{"formula": "aktashite (Cu6Hg3As4S12)", "case": "P at the S position (site 4 of 4), 1 out of 12", "xc": "r²SCAN", "remark": "doubtful: the moment doesn't fit the electron count, so bands are partly filled on this k-mesh", "calculated widest band gap in the vicinity of the Fermi level [eV]": 0.508, "calculated occupied-unoccupied gap [eV]": 0.000}
{"formula": "B1 PbTe", "xc": "r²SCAN", "calculated widest band gap in the vicinity of the Fermi level [eV]": 1.124, "calculated occupied-unoccupied gap [eV]": 1.124, "expt.": "band gap 0.32 eV (direct)"}
{"formula": "ordered Rb1.5K0.5HF", "sg": "I4/mmm", "case": "neutral F vacancy, supercell size: 32 atoms", "xc": "r²SCAN", "calculated widest band gap in the vicinity of the Fermi level [eV]": 2.345, "calculated occupied-unoccupied gap [eV]": 0.934}
{"formula": "ordered ZrS0.5Se1.5", "sg": "Cm", "case": "neutral Se antisite on the S site, supercell size: 36 atoms", "xc": "LDA", "calculated widest band gap in the vicinity of the Fermi level [eV]": 0.301, "calculated occupied-unoccupied gap [eV]": 0.301}
{"formula": "TaNbO5", "sg": "Pmm2", "xc": "HSE06", "calculated widest band gap in the vicinity of the Fermi level [eV]": 3.370, "calculated occupied-unoccupied gap [eV]": 3.370}
{"formula": "NaPt2Se3", "sg": "P6_3mc", "case": "neutral Se vacancy (site 1 of 2), supercell size: 24 atoms", "xc": "PBE0", "calculated widest band gap in the vicinity of the Fermi level [eV]": 0.875, "calculated occupied-unoccupied gap [eV]": 0.875}
{"formula": "Mg2Zn3Te5", "sg": "R3m", "xc": "PBE+D3(BJ)", "calculated widest band gap in the vicinity of the Fermi level [eV]": 1.474, "calculated occupied-unoccupied gap [eV]": 1.474}
{"formula": "zinc-blende AlP", "sg": "F-43m", "xc": "HSE03", "calculated widest band gap in the vicinity of the Fermi level [eV]": 2.149, "calculated occupied-unoccupied gap [eV]": 2.149, "expt.": "band gap 2.43 eV"}
{"formula": "Rb2Pd3Se4", "sg": "Fddd", "case": "Fe substituting for Pd (site 2 of 2), 1 in 12", "xc": "B3LYP", "remark": "doubtful: the cell, or its vacuum, may be too small for this result", "calculated widest band gap in the vicinity of the Fermi level [eV]": 2.169, "calculated occupied-unoccupied gap [eV]": 2.169}
{"formula": "ordered In0.5Ga0.5AlSe3", "sg": "Cm", "xc": "mBJ", "calculated widest band gap in the vicinity of the Fermi level [eV]": 2.309, "calculated occupied-unoccupied gap [eV]": 2.309}
{"formula": "BN", "sg": "Fmm2", "case": "at a (010) biaxial strain of +0.75%", "xc": "HSE06@PBE", "calculated widest band gap in the vicinity of the Fermi level [eV]": 4.561, "calculated occupied-unoccupied gap [eV]": 4.561, "expt.": "unstrained BN (phase not stated): band gap 6.0 eV (indirect)"}
{"formula": "willemite-II Si3N4", "xc": "HSE03", "calculated widest band gap in the vicinity of the Fermi level [eV]": 5.263, "calculated occupied-unoccupied gap [eV]": 5.263, "expt.": "Si3N4 (amorphous): band gap 5.0 eV (298 K)"}